Calculated properties

- hexagonal Co4GdB (space group P6/mmm): DFT (r2SCAN) absorption cross section per particle volume (C_abs/V) for a small sphere immersed in water, 400 to 700 nm 14 μm²/μm³, absorption cross section per particle volume (C_abs/V) for a small sphere immersed in water, 700 to 1350 nm 4.6 μm²/μm³
- monoclinic Pd2Ni2TiZrHfAs4 (space group Pm): DFT (r2SCAN) calculated fundamental gap including spin–orbit effects 0.00 eV
- rhombohedral TlSbTeSe (space group R3m): hybrid DFT (HSE06) calculated Eg (direct) 0.30 eV, calculated fundamental gap including spin–orbit effects 0.09 eV, calculated min. direct gap (incl. SOC) 0.09 eV
- monoclinic OsBr3Cl (space group Cc): r²SCAN+rVV10 hole effective mass at 2 degrees from the crystallographic c direction 2.4 m0, mh* along b 6.2 m0, hole eff. mass (2° from bc-plane normal) 23 m0